Calculated properties

1. lead(IV) oxide [P42/mnm], at the lattice parameters of CrO2: vdW-DF-C09 calculated band gap 2.05 eV [observed: unstrained PbO2 (β, P42/mnm): optical gap = 1.7 eV]
2. PdCs2F6 [Fm-3m]: HSE06@PBE calculated band gap 4.50 eV
3. HfTiN2 [P4/mmm]: revPBE calculated band gap 0.00 eV
4. GeZr2O6 [Immm]: HSE06@PBE calculated band gap 2.37 eV
5. InScYN3 [P3m1]: GW (G₀W₀@LDA) calculated band gap 2.16 eV
6. WTiO4 [Cmmm], (001)-plane biaxial strain: +1.2%: DFT (r2SCAN) calculated band gap 0.00 eV
7. ordered Al0.5Ga0.5N [P3m1]: HSEsol calculated band gap 4.14 eV
8. Na2H2OS [Pm]: GW (G₀W₀@PBE) calculated band gap 5.34 eV
9. gallium(III) arsenide: PBE0@PBE calculated band gap 1.51 eV [observed: band gap = 1.43 eV (sphalerite, at Γ)]
10. ordered Ta0.2Nb0.8N [Amm2], (001)-plane biaxial strain: -1.6%: DFT (PBEsol) calculated band gap 0.00 eV
11. rutile ruthenium(IV) oxide, (001)-plane biaxial strain: -2.4%: DFT (PBE) calculated band gap 0.00 eV [observed: unstrained RuO2 (rutile, P42/mnm): band gap = 0 eV (metallic, no gap)]
12. InAlPAs [R3m], +1% biaxial strain in the (0001) plane: PBEsol+D3(BJ) calculated band gap 0.87 eV
13. MoRu [P3m1]: DFT (PBEsol) calculated band gap 0.00 eV [observed: Mo0.5Ru0.5 (alloy): band gap = 0 eV (a metal, no gap)]
14. Cd6Se5Te [Cm], +1.6% biaxial strain in the (100) plane: DFT-LDA calculated band gap 0.27 eV
15. SnGeIn4Te8, 2D sheet: DFT (PBE) calculated band gap 0.00 eV
16. Cd3Zn2S4Te [I-4m2]: hybrid DFT (HSE06) calculated band gap 1.39 eV